We ran r²SCAN on the tetragonal indium sulfide InS (211) surface in I4/mmm, no. 139 (outermost layer S, subsurface In) and found that its surface energy is 0.27 J/m².

When the orthorhombic scandium nickel silicide Sc₃Ni₂Si₃ (100) surface in Cmcm, no. 63 (outermost layer Sc₃Ni₂Si₃, subsurface Sc₃Ni₂Si₃) is calculated with r²SCAN, the surface energy is 2.10 J/m².